1. β-silicon nitride, Hf$_\text{Si}$–Mg$_\text{Si}$ center, charge -2, C1 but nearly Cs symmetry: PBEsol at r2SCAN's lattice average distance between the defect Mg atom and 4 neighboring N atoms 1.933 Å
2. C$_{2}$H$_{2}$/a-Al$_{2}$O$_{3}$ with 7.2 surface OH groups per nm², coverage 0.90 per nm², intact: r2SCAN+rVV10 (remark: one small patch, and a learned potential made the glass; the surface is metastable, as it has a lower form; at best metastable, as a reacted form is lower in r2SCAN+rVV10) distortion energy of the surface on adsorption 0.13 eV, molecular deformation energy on adsorption 0.00 eV, interaction energy between the distorted adsorbate and distorted surface -0.60 eV, nonlocal dispersion contribution to the adsorption energy -0.15 eV, zero-point energy change upon adsorption (ΔZPE) 0.04 eV, highest harmonic vibrational frequency of the adsorbate 3457 cm-1
3. polar orthorhombic hafnia in #29, vacancy-assisted diffusion of substitutional Ti on Hf sites, path: the lowest for long-range travel along one line, charge -4: DFT (r2SCAN) (remark: not checked against measurements) diffusion barrier 2.44 eV
4. native-oxide model for ruthenium consisting of a disordered RuO$_{2}$ layer on Ru(0001) with 3.8 OH per square nanometre, reaction O-H* + Ru(tmm)(CO)3 → O-Ru(CO)3(tmm·H)* (Ru(tmm)(CO)3 = tricarbonyl(trimethylenemethane)ruthenium) at a full inhibitor layer of acetic acid (bound by AcOH + OH* → C2H3O2* + H2O; 3.8 per nm²), less one molecule per cell,, 1.57 nm² cell, gas at 10 Pa: transition-state theory on rev-vdW-DF2//r2SCAN+rVV10 (remark: not checked against measurements; its electronic state is in doubt; one patch of a glass that a learned potential made; other bonds change too; the reference layer relaxed to a lower form; with estimated vibrations) lg(k/s⁻¹) for the reaction starting from the adsorbed state, 250 °C 1.4